Bi1 Sb1 Se1 Te2, nanosheet by r²SCAN -> valence band maximum below the vacuum level 5.24 eV